DFT results

Compound	Space group	Case	Theory	Remark	Result
CrAu6In intermetallic	No. 123	opposite spins on successive (001) layers	r2SCAN meta-GGA	-	electronic DOS in a window of about ±0.4 eV centered on the Fermi energy 0.335 states/eV per atom; largest single-site spin moment (m_max) 3.943 μB; energy relative to the FM-initialized state -42.41 meV per Cr atom
SnCd5S2Se4	No. 12	-	r2SCAN meta-GGA	-	electronic DOS in a window of about ±0.4 eV centered on the Fermi energy 0.067 states/eV per atom
CrRhPd6	P4/mmm	-	GGA-PBEsol	doubtful	electronic DOS in a window of about ±0.4 eV centered on the Fermi energy 1.468 states/eV per atom; largest single-site spin moment (m_max) 2.619 μB
TiAg intermetallic	No. 227	-	HSE06 hybrid DFT	-	electronic DOS in a window of about ±0.4 eV centered on the Fermi energy 0.584 states/eV per atom; spin polarization near the Fermi level 25.79 %; largest single-site spin moment (m_max) 1.615 μB
Hf2TiPtSe8 (hafnium titanium platinum selenide)	No. 10	external pressure of 2 GPa	vdW-DF-cx	doubtful: the average over energy may be far from the value at the Fermi level itself, and can even change the other way	electronic DOS in a window of about ±0.4 eV centered on the Fermi energy 0.229 states/eV per atom
Ni5Cu3In4 intermetallic	No. 156	external pressure of 12 GPa	GGA-PBEsol	-	electronic DOS in a window of about ±0.4 eV centered on the Fermi energy 0.503 states/eV per atom
Ba6Bi3Se2 (barium bismuth selenide)	No. 139	-	DFT-LDA	-	electronic DOS in a window of about ±0.4 eV centered on the Fermi energy 0.291 states/eV per atom
Mg2Ga intermetallic	No. 190	-	r2SCAN+rVV10	-	electronic DOS in a window of about ±0.4 eV centered on the Fermi energy 0.313 states/eV per atom
ZrNb3Se8 (zirconium niobium selenide)	No. 166	(0001) in-plane biaxial strain of +1.2%	GFN1-xTB (tight binding)	doubtful: it relaxed to a cell whose proportions differ from the given one's by over 8%	electronic DOS in a window of about ±0.4 eV centered on the Fermi energy 1.112 states/eV per atom; strain energy 1.699 meV atom⁻¹; mean biaxial stress (tension positive) 0.792 GPa
CrSn2 intermetallic	No. 70	-	HSE06 hybrid DFT	-	electronic DOS in a window of about ±0.4 eV centered on the Fermi energy 0.374 states/eV per atom
spinel NiCo2S4	-	-	r2SCAN meta-GGA	-	electronic DOS in a window of about ±0.4 eV centered on the Fermi energy 0.541 states/eV per atom
Ta3Mn7FeAl intermetallic	No. 156	-	AM05	-	electronic DOS in a window of about ±0.4 eV centered on the Fermi energy 1.327 states/eV per atom; spin polarization near the Fermi level 5.04 %; largest single-site spin moment (m_max) 0.889 μB
RhSn4 intermetallic	No. 152	external pressure of 0.5 GPa	GGA-PBEsol	-	electronic DOS in a window of about ±0.4 eV centered on the Fermi energy 0.333 states/eV per atom
CaY3Al8	R3m	-1% biaxial strain in the (0001) plane	AM05	-	electronic DOS in a window of about ±0.4 eV centered on the Fermi energy 0.543 states/eV per atom
Al2Ni intermetallic	No. 140	-	MN12-SX	-	electronic DOS in a window of about ±0.4 eV centered on the Fermi energy 0.298 states/eV per atom
Mn2PtAl3 intermetallic	No. 47	90° spin spiral	r2SCAN meta-GGA	doubtful: it relaxed to a cell whose proportions differ from the given one's by over 8%	electronic DOS in a window of about ±0.4 eV centered on the Fermi energy 0.479 states/eV per atom; largest single-site spin moment (m_max) 3.049 μB
Cr5NiSe8 (chromium nickel selenide)	No. 10	with the lattice vectors of Cr5NiS8	GGA-PBEsol	-	electronic DOS in a window of about ±0.4 eV centered on the Fermi energy 0.659 states/eV per atom; spin polarization near the Fermi level 5.46 %; largest single-site spin moment (m_max) 2.249 μB
ZrSi6C3Ge4	No. 8	-	MS1	-	electronic DOS in a window of about ±0.4 eV centered on the Fermi energy 0.211 states/eV per atom
FeIn3 intermetallic	No. 136	with the lattice vectors of RuIn3	HSE06 hybrid DFT	-	electronic DOS in a window of about ±0.4 eV centered on the Fermi energy 0.319 states/eV per atom; spin polarization near the Fermi level 8.16 %; largest single-site spin moment (m_max) 2.942 μB
La3YSc2O6 (lanthanum yttrium scandium oxide)	No. 12	-	GGA-PBEsol	-	electronic DOS in a window of about ±0.4 eV centered on the Fermi energy 0.335 states/eV per atom
Ti7Ni6 intermetallic	No. 166	(0001) in-plane biaxial strain of +0.75%	GGA-PBEsol	-	electronic DOS in a window of about ±0.4 eV centered on the Fermi energy 1.221 states/eV per atom; strain energy 1.377 meV atom⁻¹; mean biaxial stress (tension positive) 2.081 GPa
PdNi7Si8 (palladium nickel silicide)	No. 8	-	revTPSS	-	electronic DOS in a window of about ±0.4 eV centered on the Fermi energy 0.289 states/eV per atom
Co6PdPt3Ni4	P1	-	r2SCAN meta-GGA	-	electronic DOS in a window of about ±0.4 eV centered on the Fermi energy 0.887 states/eV per atom; spin polarization near the Fermi level -70.14 %; largest single-site spin moment (m_max) 2.082 μB
Mo5Ge3 (molybdenum germanide)	No. 140	-	r2SCAN meta-GGA	-	electronic DOS in a window of about ±0.4 eV centered on the Fermi energy 0.634 states/eV per atom